Simulation summary

At the DFT-r2SCAN level, tetragonal YRu2Si2 in I4/mmm, No. 139 (remark: without LO-TO splitting) shows an ω_max(Γ) of 401 cm-1.